First-principles data

- glassy InGaZnO₄, In atom (neighbours O at 2.07, 2.16, 2.18, 2.19, 2.33 and 2.36 Å; nearest metal Ga at 3.15 Å; 3.94 Å from the defect) at an O vacancy with one H 2.5 Å away (charge 0; as H on metal; the missing O was bonded to 2 In and 2 Zn; the metals nearest to the vacant site are In at 2.3 Å, Zn at 2.4 Å, Zn at 2.4 Å, In at 2.8 Å and Zn at 2.9 Å): HSE06 on r2SCAN geometries (remark: not checked against measurements; a learned potential made the glass; it may ionize in a larger cell; this method's Ga and In couplings were 30 to 70% too small in two measured radicals; the isotropic part lacks core polarization; this form is never the stable one in HSE06) isotropic hyperfine constant A_iso of ¹¹⁵In 209 MHz, ¹¹⁵In hyperfine coupling tensor principal component (smallest in magnitude) 208 MHz, principal ¹¹⁵In hyperfine coupling constant of intermediate magnitude 208 MHz, ¹¹⁵In hyperfine interaction along the principal axis of strongest coupling 212 MHz
- amorphous mixed oxide of indium, gallium and zinc in the atomic proportions 10:1:1, In atom (neighbours O at 1.98, 1.99, 2.08 and 2.10 Å; nearest metal In at 3.20 Å; 5.45 Å from the defect) at an O vacancy holding one H (charge 0; as H on metal; the missing O was bonded to 2 In and 1 Ga; nearest metals Ga at 2.1 Å, In at 2.4 Å, In at 2.8 Å, In at 3.2 Å and In at 3.5 Å): DFT (r2SCAN) (remark: not checked against measurements; a learned potential made the glass; it may ionize in a larger cell; this method's Ga and In couplings were 30 to 70% too small in two measured radicals; the isotropic part lacks core polarization; this form is never the stable one in HSE06) isotropic hyperfine constant A_iso of ¹¹⁵In 107 MHz, ¹¹⁵In hyperfine coupling tensor principal component (smallest in magnitude) 105 MHz, principal ¹¹⁵In hyperfine coupling constant of intermediate magnitude 106 MHz, ¹¹⁵In hyperfine interaction along the principal axis of strongest coupling 111 MHz
- amorphous In-Ga-Zn oxide (In:Ga:Zn = 2:1:3), In atom (neighbours O at 2.09, 2.20, 2.24, 2.27 and 2.31 Å; nearest metal Zn at 2.96 Å; 1.83 Å from the defect) at an O vacancy with one H 2.1 Å away (charge 0; as H on metal; the missing O was bonded to 2 In, 1 Ga and 1 Zn; the metals nearest to the vacant site are In at 1.7 Å, In at 1.8 Å, Ga at 2.5 Å, Zn at 2.6 Å and Zn at 3.2 Å): LAK on r2SCAN geometries (remark: not checked against measurements; a learned potential made the glass; the isotropic part lacks core polarization; this form is never the stable one in HSE06) isotropic hyperfine constant A_iso of ¹¹⁵In 1386 MHz, ¹¹⁵In hyperfine coupling tensor principal component (smallest in magnitude) 1317 MHz, principal ¹¹⁵In hyperfine coupling constant of intermediate magnitude 1321 MHz, ¹¹⁵In hyperfine interaction along the principal axis of strongest coupling 1519 MHz
- a-In-Zn-O (cation ratio In:Zn = 5:1), In atom (neighbours O at 2.15, 2.21, 2.21, 2.25, 2.28 and 2.32 Å; nearest metal Zn at 3.23 Å; 6.36 Å from the defect) at an O vacancy holding one H (charge 0; as H on metal; the missing O was bonded to 4 In; nearest metals In at 1.8 Å, In at 2.4 Å, In at 2.7 Å, In at 2.7 Å and Zn at 3.4 Å): LAK on r2SCAN geometries (remark: not checked against measurements; a learned potential made the glass; it may ionize in a larger cell; the isotropic part lacks core polarization; this form is never the stable one in HSE06) isotropic hyperfine constant A_iso of ¹¹⁵In 45.1 MHz, ¹¹⁵In hyperfine coupling tensor principal component (smallest in magnitude) 43.7 MHz, principal ¹¹⁵In hyperfine coupling constant of intermediate magnitude 43.7 MHz, ¹¹⁵In hyperfine interaction along the principal axis of strongest coupling 47.8 MHz
- amorphous In-Ga-Zn oxide (In:Ga:Zn = 4:1:1), In atom (neighbours O at 2.02, 2.03, 2.03 and 2.14 Å; nearest metal In at 3.35 Å; 3.93 Å from the defect) at an O vacancy holding one H (charge 0; as H on metal; the missing O was bonded to 3 In; nearest metals Ga at 2.0 Å, In at 2.3 Å, In at 2.3 Å, In at 2.6 Å and In at 3.7 Å): LAK on r2SCAN geometries (remark: not checked against measurements; a learned potential made the glass; the structure isn't a minimum in HSE06; it may ionize in a larger cell; the isotropic part lacks core polarization; this form is never the stable one in HSE06) isotropic hyperfine constant A_iso of ¹¹⁵In 89.0 MHz, ¹¹⁵In hyperfine coupling tensor principal component (smallest in magnitude) 84.0 MHz, principal ¹¹⁵In hyperfine coupling constant of intermediate magnitude 84.0 MHz, ¹¹⁵In hyperfine interaction along the principal axis of strongest coupling 100 MHz
- amorphous mixed oxide of indium, gallium and zinc in the atomic proportions 1:1:2, In atom (neighbours O at 2.07, 2.12, 2.17, 2.20, 2.45 and 2.48 Å; nearest metal Ga at 3.09 Å; 4.79 Å from the defect) at an O vacancy holding one H (charge 0; as H on metal; the missing O was bonded to 2 In and 2 Zn; nearest metals In at 2.0 Å, Zn at 2.1 Å, In at 2.2 Å, Zn at 2.2 Å and Zn at 3.5 Å): DFT (r2SCAN) (remark: not checked against measurements; a learned potential made the glass; this method's Ga and In couplings were 30 to 70% too small in two measured radicals; the isotropic part lacks core polarization; this form is never the stable one in HSE06) isotropic hyperfine constant A_iso of ¹¹⁵In 75.2 MHz, ¹¹⁵In hyperfine coupling tensor principal component (smallest in magnitude) 73.9 MHz, principal ¹¹⁵In hyperfine coupling constant of intermediate magnitude 74.1 MHz, ¹¹⁵In hyperfine interaction along the principal axis of strongest coupling 77.5 MHz